{"compound": "SrCu2Cd(CN)6", "space_group": "P1", "method": "DFT-r2SCAN", "formation energy [eV per atom]": 0.07}
{"compound": "Cs4BaMnTe4", "space_group": "I-4", "method": "DFT-PBE", "formation energy [eV per atom]": -0.97}